| Compound | Symmetry | experiment | Theory | Formation energy [eV per atom] |
|---|---|---|---|---|
| chalcopyrite ZnGeP2 | I-42d | formation enthalpy = -96.7 kJ/mol | MACE-MPA-0 (machine-learned potential) | -0.22 |